Compound & Symmetry & Method & Remark & Formation energy per atom [eV per atom] \\
\hline
tetragonal KRbLiHgF$_6$ & P4$_2$/mmc, no. 131 & DFT-r2SCAN & - & -2.37 \\
triclinic Cu$_2$B$_2$S$_3$Se & P1, no. 1 & DFT-r2SCAN & - & -0.38 \\
Hf3TaSe7Te & P3m1 & DFT-HSE06 & doubtful: it includes the strain energy of another functional's geometry & -1.30 \\
C9H3Cl2NO2S & C2/c & rVV10 & - & -0.17 \\